Simulation summary

monoclinic HfO<sub>2</sub> (space group P2<sub>1</sub>/c), defect pair of substitutional tantalum on the hafnium site and substitutional yttrium on the hafnium site, charge +1, spin 1/2, about C1 symmetry, nucleus: O with 1 Ta at 1.90 Å, 1 Hf at 2.18 Å and 1 Y at 2.21 Å, 2.88 Å from the atom with the most spin
functional: r2SCAN on HSE06 geometries
¹⁷O C<sub>Q</sub>: -0.66 MHz
spin density integrated over the atom's Voronoi cell: 0.026 electrons